First-principles data

| crystal | case | functional | shortest Ru-Cu distance from the solute [angstrom] | Bader charge of the ruthenium solute [e] | Hirshfeld magnetic moment of the Ru solute [μB] | Voronoi atomic volume of segregated Ru [Å^3] |
|---|---|---|---|---|---|---|
| Ru impurity in the Σ5 (001) twist GB of fcc Cu | lowest-energy site, one solute atom per 0.64 nm² | r2SCAN meta-GGA | 2.62 | -0.13 | 1.02 | 13.3 |